First-principles data

HSE06 predicts that C substituting for O neighboring Mg substituting for Si in alpha-quartz silica (P3_221, trigonal) (in its lowest form at each charge) (remark: the spin is unsure; the supercell may bias an open shell's anisotropy; depends on the cell's size; its two charges lie on unlike sites or axes; it may have changed its form; not checked against measurements) has a thermodynamic transition level ε(0/-1) relative to the valence band maximum under +2% biaxial strain in the (001) plane of 5.033 eV. harmonic transition-state theory on rev-vdW-DF2 predicts that the reaction Ru(Me-amd)2(CO)2* → Ru(CH3NC(CH3)NCH2)(Me-amd)(CO)2* + H* on Al-terminated RuAl(100) precovered with 13.6 H per nm² (1.61 nm² cell, Me-amd: N,N'-dimethylacetamidinate) (remark: this method missed its lab check on clean surfaces' barriers; may be too fast, as any rise to the separated fragments isn't counted) has a log10 of the forward rate constant in s⁻¹ at 200 °C of 2.6, a log10 of the forward rate constant in s⁻¹ at 300 °C of 4.2, a log10 of the forward rate constant in s⁻¹ at 400 °C of 5.2 and a log10(sr) at 300 °C, with sr the reactive sticking coefficient without blocking by the layer of 0.0. ωB97M-V/C-PCM//B3LYP-D4 predicts that the aqueous cleavage of the Si-H bond in SiH2(NH2)-H (cluster model of H-rich nitride or polysilazane) by OH⁻ (3 further explicit waters, etchant at 1 mol/L, associative path) (remark: this method missed its lab check) has a Gibbs free energy barrier at 25 °C (largest rise from the reactants or any preceding minimum) of 44.4 kJ/mol and a log₁₀(k_TST/s⁻¹) per bond (25 °C, [etchant] = 1 M) of 5.0. HSE06 on r²SCAN geometries predicts that the recoil ejection of Ge from the surface of dimerized Ge(100) (2×1) with a single Cl chemisorbed on every dimer atom (kick along the outward normal to the Ge atom, which has 4 Ge-Ge bonds to the surface and lies 3.28 Å below the highest atom, 1.28 nm² cell at 0 K) (remark: the same calculation in r2SCAN missed its lab check on differences between elements' cohesive energies) has an energy cost of removing a neutral germanium atom with all atomic positions fixed of 7.38 eV. r2SCAN predicts that a Si DB (back bonds: 2 Si, 1 O) + S near the HfO2/Si(001) interface (0.5 Å into the Si from interface 1, the upper (001) face of Si against HfO2) (remark: one site in one model; the site was built around H, so may be tight; a lower structure may be missing; the passivant also bonds to other atoms; the defect moves or rebonds away from this site; not checked against measurements) has a S binding energy at fixed charge state q = +1 (free-atom reference, positive = bound) of 4.21 eV and an energy gained on binding a free sulfur atom when the Fermi level lies at the valence band maximum of silicon of 4.20 eV. LAK on r²SCAN geometries gives an O atom (bonded to 2 In and 2 Ga; to 2 In and 1 Ga without the defect; 3.71 Å from the defect) at an O vacancy with one H 2.1 Å away (charge -1; as H on metal; the missing O was bonded to 1 In and 3 Zn; the metals nearest to the vacant site are Zn at 1.6 Å, Zn at 1.9 Å, In at 2.0 Å, Zn at 2.7 Å and Zn at 3.3 Å) in In-Ga-Zn oxide (amorphous, 3:1:1 metal atomic ratio) (remark: such values missed their lab check; a learned potential made the glass; it may ionize in a larger cell; metals trap two of the electrons, and in HSE06 such forms are almost never as stable as charge +1) a nuclear quadrupole coupling constant C_Q of ¹⁷O of 2.03 MHz. r²SCAN with a full core hole predicts that an O atom (neighbours Ga at 1.84 Å (which has 4 O), Zn at 1.91 Å (4 O), In at 2.00 Å (5 O)) in amorphous InGaZnO4 of low density (4.75 g/cm³) (defect-free, quenched sample 7, 1 eV broadening, energy scale calibrated to ZnO's measured peak) (remark: not checked against measurements; a learned potential made the glass) has an O K-edge XANES peak height (absolute cross section, peak 1 of 3) of 0.85 Mb, an O K-edge XANES peak height (absolute cross section, 2nd of 3 peaks) of 0.89 Mb and an O K-edge absorption cross section at the 3rd of 3 peaks of 0.81 Mb. PBEsol gives the (21-34) twin interface in Hf (hcp) (remark: not checked against measurements) an ideal work of separation of 3.39 J m-2. r²SCAN+rVV10 gives bare Ag(100) following fluorine adsorption, 9.0 × 10¹⁴ cm⁻² F added (1.33 nm² cell) a mean QTAIM (Bader) atomic charge of added F bonded to 4 Ag of -0.70 e and a mean F-Ag bond length for added F bonded to 4 Ag of 2.334 Å. PBEsol predicts that the perovskite compound BiAlO3 (stress-free, space group R3c, pseudocubic axes a ≤ b ≤ c, single domain at 0 K and fixed strain) (remark: not checked against measurements; the cell is polar, so this may be a frozen ferroelectric's response) has a differential permittivity along b averaged over fields from −1 to +1 MV/cm of 54.5, a ΔPb at 1 MV/cm (stiffer polarity) of 4.36 μC/cm², a stored energy density at 1 MV/cm along the b axis for the stiffer field polarity of 2.12 J/cm³, an induced polarization ΔP at E = 1 MV/cm in the more polarizable sense of b of 5.11 μC/cm² and a stored energy density U under an electric field of 1 MV/cm in the more polarizable sense along b of 2.65 J/cm³. PBEsol predicts that La- and H-doped o-ZrO2 (Pca2₁), La on 3.12% of cation sites and H on 1.56% of anion sites (stress-free, one quasi-random Zr31LaO63H cell) (remark: not checked against measurements) has an orientationally averaged ε∞ of 5.51. r²SCAN ΔSCF on r²SCAN+rVV10 geometries predicts that an O atom (bonded to C, and to Zr of the surface) of intact adsorbed butanal on hydroxylated m-ZrO2(-111) at a bridging OH coverage of 4.5 nm⁻² (coverage 0.75 per nm²) (remark: its lab check passed, but had no case like this; a bond of the surface opens) has an O 1s BE (vs. E_vac of the adsorbate-free surface, one-point calibration to experiment) of 535.40 eV, a ΔBE(O 1s) vs. the substrate peak of 0.74 eV, a ΔBE_initial(O 1s) vs. substrate peak of -0.11 eV and an O 1s XPS shift due to final-state effects, measured from the substrate's own peak of 0.85 eV. collision theory for hard spheres 5 Å across predicts that BHBr2 + AlH3 → BH2Br + AlH2Br (gas-phase ligand exchange) (remark: not checked against measurements; no saddle was found, and the real rate may be far lower; the pair may be trapped as a complex) has an upper bound on log10(k∞/cm³ molecule⁻¹ s⁻¹) at 100 °C of -9.4, an upper bound on log10(k∞/cm³ molecule⁻¹ s⁻¹) at 200 °C of -9.3, an upper bound on log10(k∞/cm³ molecule⁻¹ s⁻¹) at 300 °C of -9.3 and an upper bound on log10(k∞/cm³ molecule⁻¹ s⁻¹) at 400 °C of -9.2. PBEsol on rescaled r²SCAN geometries predicts that the substitutional Al-W pair (both on Cu sites) in Cu (copper) (Fm-3m, cubic) (108-site supercell) (remark: the same calculation in r2SCAN missed its lab check on indium's pairs in Cu and Ag) has a binding energy (most stable structure identified, positive for attraction and negative for repulsion) of 0.041 eV. r²SCAN on r²SCAN+rVV10 geometries predicts that a C atom (in C4H12N2Si; bonded to 3 H and N; one of 4 alike) of the adsorbed product of the step N-SiH(NMe2)2* + H → N-Si(NMe2)2* + H2 (earlier: SiH(NMe2)3 binds at N-H and loses NMe2 as HNMe2) on β-Si3N4(0001) termination carrying 6.0 NH2 + 6.0 NH per nm² (coverage 0.67 per nm²) (remark: the product may have lower forms) has a ground-state Bader charge of C of 0.40 e, a final-state Bader charge of C, including the core-hole charge of -0.75 e, a change in adsorbate Bader electron population from the ground state to the core-hole state (overestimates electron transfer) of 0.10 and an initial-state C 1s CLS range over like atoms (max − min) of 0.22 eV. PBEsol predicts that a free-standing 2.94 nm thick (100) film of Ni (Fm-3m) (17 atomic layers, 300 K, current along [011]) (remark: not checked against measurements) has a ballistic electrical conductance per unit width with a rigid -0.2 eV shift of the Fermi level of 58.1 G₀/nm, a ballistic electrical conductance per unit width with a rigid -0.1 eV shift of the Fermi level of 60.1 G₀/nm, a ballistic electrical conductance per unit width with a rigid +0.1 eV shift of the Fermi level of 62.4 G₀/nm and a ballistic electrical conductance per unit width with a rigid +0.2 eV shift of the Fermi level of 54.7 G₀/nm. DD-PBE0 on HSE06 geometries gives Re substituting for Al in α-alumina (charge -1, spin 1/2, about C1 symmetry, nucleus: Al with 6 O at 1.81 to 1.99 Å, 3.51 Å from the atom with the most spin) (remark: the isotropic part lacks core polarization) a ²⁷Al Fermi contact coupling A_iso of 6.31 MHz and a b(²⁷Al) = (A∥ − A_iso)/2 of 0.79 MHz. rev-vdW-DF2 gives the AbA BaB AcA CaC stacking configuration of 4-layer WS2 (sites lettered from the bottom, anions in capitals) (remark: not checked against measurements; this method probably binds layers somewhat too strongly) a binding energy per pair of adjacent layers of 22.73 meV/Å^2. PBEsol (partly with r²SCAN force constants) + T-matrix and Boltzmann transport gives Ni substituting for B in zinc blende boron arsenide (charge +1, no free-carrier scattering, 1e20 defects/cm³) (remark: the same calculation in r2SCAN missed its lab check on dopants that give free carriers; rough, as its electronic state depends on the k-points; the force constants are rough; sensitive to a small gap between the defect's levels) an avg. phonon-defect scattering rate (ΔM only, f = 1.5 THz) of 0.11 ns⁻¹, an avg. phonon-defect scattering rate (ΔM only, f = 2 THz) of 0.41 ns⁻¹, an avg. phonon-defect scattering rate (ΔM only, f = 3 THz) of 3.5 ns⁻¹, an avg. phonon-defect scattering rate (ΔM only, f = 4 THz) of 24 ns⁻¹, an avg. phonon-defect scattering rate (ΔM only, f = 6 THz) of 14 ns⁻¹ and an avg. phonon-defect scattering rate (ΔM only, f = 8 THz) of 6.4 ns⁻¹. HSE06 ΔSCF gives a Hf atom (bonded to 6 O at 1.97 to 2.41 Å; 4.3 Å from the defect's centre; 0.7 Å into the amorphous SiO2 from the SiO2/Hf0.5Zr0.5O2 interface nearest the channel's lower face) at interstitial H (charge +1; 2.8 Å into the amorphous SiO2 from the SiO2/Hf0.5Zr0.5O2 interface nearest the channel's lower face) in a stack of Hf0.5Zr0.5O2 on SiO2/Si(001) (remark: atoms' shifts narrowly missed their lab check; one small model of the interface; without the defect, a final state kept from drawing electrons into an empty level; a final state kept from drawing electrons into an empty level; the frozen core made Hf's shifts 21% too large in test molecules) a defect-induced shift in the Hf 4f binding energy of the same atom of 0.38 eV. PBEsol predicts that perovskite CaTiO3 with 4 K for Ca and 4 Ta for Ti per 8 formula units (one quasi-random cell, stress-free, space group P1, pseudocubic axes a ≤ b ≤ c) (remark: not checked against measurements; its symmetry isn't settled) has a lattice parameter a of 3.903 Å, a cell length b of 3.912 Å, a lattice constant c of 3.915 Å and a V_cell/Z of 59.77 Å³. r²SCAN-D4/SMD//B3LYP-D4 predicts that the cleavage of the Si–Si bond in the Si cluster model SiF3-Si(OH)3 by aqueous F⁻ (3 further explicit waters, etchant at 1 mol/L, associative path) (remark: this method missed its lab check) has a ΔG of TS1 for Si-F bond formation at 25 °C with respect to the separate reactants of -5.3 kJ/mol, a Gibbs free energy of the first intermediate (adduct) relative to the separated reactants at 25 °C of -39.7 kJ/mol, a ΔG_TS2 (Si-O bond forming + H transfer, T = 25 °C, relative to the free reactants) of 26.5 kJ/mol, a ΔG(IM2) relative to isolated reactants (adduct, T = 25 °C) of 23.3 kJ/mol, a Gibbs free energy of TS3 relative to separated reactants (Si–Si cleavage, 25 °C) of 66.3 kJ/mol and a relative free energy ΔG of the bond-cleaved intermediate Int3 bearing a new group on the centre at 25 °C (separated reactants taken as zero) of 38.0 kJ/mol. r2SCAN gives an O atom (bonded to 4 In; 3.37 Å from the defect) (the lower in coupling of 2 such) at an O vacancy (charge +2; the missing O was bonded to 2 In and 1 Zn; nearest metals In at 2.4 Å, Zn at 2.5 Å, In at 2.6 Å, In at 3.3 Å and In at 3.6 Å) in In-Ga-Zn oxide (amorphous, 10:1:1 metal atomic ratio) (remark: such values missed their lab check; a learned potential made the glass; the structure isn't a minimum in HSE06; includes a lasting rearrangement of the glass; the sign means little, as η is near 1) a nuclear quadrupole coupling constant C_Q of ¹⁷O of 1.72 MHz and an asymmetry parameter η of the electric field gradient tensor of 0.92. r2SCAN predicts that an As dangling bond (backed by two Ga and one As) with added OH near the interface of Al2O3 on As-terminated GaAs(001) (1.2 Å into the GaAs from interface 2, the lower As-terminated (001) face of GaAs against Al2O3) (remark: one site in one model; the passivant doesn't stay bonded at the defect; the defect moves or rebonds away from this site; its depth differs with its charge; this method missed its lab check) has a bond length O-H (q = -2) of 1.015 Å, a harmonic O-H stretch wavenumber, charge state -2 of 2723 1/cm and a harmonic vibrational frequency of the O-D stretch, charge -2 of 1983 1/cm. PBEsol on HSE06 geometries gives Fe substituting for Ga neighboring Hf substituting for Ga in beta-gallium oxide (charge +1, spin 5/2, on the Ga site with 6 O at a mean 2.00 Å and the Ga site with 6 O at a mean 2.00 Å, about C1 symmetry, nucleus: O with 2 Ga at 1.84 Å and 1 Fe at 1.96 Å, 1.96 Å from the atom with the most spin) a Fermi contact hyperfine coupling a_iso of ¹⁷O of -16.5 MHz, an anisotropic part b of the ¹⁷O hyperfine interaction (A∥ = a_iso + 2b) of -1.32 MHz, a nuclear quadrupole coupling constant of ¹⁷O of 5.48 MHz and a Voronoi spin population of the atom of 0.151 electrons. r2SCAN predicts that S substituting for C neighboring an interstitial N atom in 4H-silicon carbide (P6_3mc, hexagonal) (4H polytype, charge -1, Cs symmetry) has a ⟨d(N–Si)⟩ over 4 Si neighbors of the defect N of 1.774 Å and a total spin moment m_spin of 0 Bohr magnetons. r2SCAN predicts that an interstitial Cl atom in HfC (hafnium carbide) (Fm-3m, cubic) (most stable site, Cl takes a site of C and pushes that atom out, Cl next to 6 Hf and 2 C, host C displaced off the lattice sites) has a lowest of the three local vibrational mode energies of Cl (host atoms fixed) of 40 meV, a Cl vibrational energy ħω (middle of three modes, frozen host lattice) of 41 meV and an energy of the highest of the three local vibrational modes of Cl in a frozen host lattice of 43 meV. r²SCAN with HSE06 band edges predicts that an interstitial Pt atom in tetragonal perovskite lead titanate (in the growth that favours it most, with chemical potentials relative to the elements of 0 eV for Pt) (remark: a lower state may be missing; not checked against measurements) has a charge-state +2 formation energy (EF at the VB maximum) of -0.29 eV and a ΔHf (EF = E_VBM + Eg/2) of 2.77 eV. r2SCAN predicts that vacancy-mediated Ru diffusion in Al3Ni2 (P-3m1, trigonal) (on Ni's site, paired with a vacancy of Ni) has a Ru magnetic moment at the saddle point of 0 Bohr magnetons, a defect relaxation volume in the saddle-point configuration of 7.9 Å³, a minimum Ru-Al distance at the transition state of 2.46 Å and a minimum Ru-Ni distance at the transition state of 2.74 Å. r2SCAN predicts that Pd migration by the vacancy mechanism in WC (P-6m2) (on W's site, paired with a vacancy of W) has a net Bader charge of the Pd atom in the transition state of 0.22 e, a Pd magnetic moment at the saddle point of 0 Bohr magnetons, a defect relaxation volume in the saddle-point configuration of 1.2 Å³, a minimum Pd-C distance at the transition state of 2.25 Å and a minimum Pd-W distance at the transition state of 2.81 Å. optB86b-vdW predicts that a bilayer of PtSSe (S-Pt-Se from the bottom) on GaS midway between AbbA BcA and AbbA CaB stacking (sites lettered from the bottom, anions in capitals, strained to a common lattice) (remark: not checked against measurements; sensitive to the choice of valence shells) has an energy measured from the AbbA BcA stacking sequence of 21.23 meV per unit cell and a distance from the top atomic plane of the lower layer to the bottom atomic plane of the upper layer of 3.081 Å. r²SCAN with a full core hole predicts that an O atom (neighbours Ga at 1.91 Å (which has 5 O), In at 2.05 Å (5 O), In at 2.05 Å (5 O)) in In-Ga-Zn oxide (amorphous, 2:3:1 metal atomic ratio) (defect-free, quenched sample 4, 1 eV broadening, energy scale calibrated to ZnO's measured peak) (remark: such values missed their lab check; a learned potential made the glass) has an O K-edge onset energy (σ = 0.25 Mb) of 531.67 eV, a center of mass of the O K-edge XAS spectrum between 528 and 548 eV of 538.58 eV, an energy of the 1st of 3 peaks in the oxygen K-edge X-ray absorption spectrum of 533.4 eV, a position of the 2nd of 3 oxygen K-edge absorption peaks of 538.9 eV and a position of the 3rd of 3 oxygen K-edge X-ray absorption peaks of 546.4 eV.